| formula | symmetry | method | remark | DOS within ~0.4 eV of E_F [states/eV per atom] |
|---|---|---|---|---|
| Ti₅Mo₃ | Pmm2 | r2SCAN+SOC | - | 1.341 |
| YRh4Ge2 | P42/mnm | HSE12 | - | 0.398 |
| Ag₂In | P6̄m2 | r2SCAN+SOC | doubtful | 0.245 |
| L12 Pt₃Ag | Pm3̄m | HSEsol | - | 0.585 |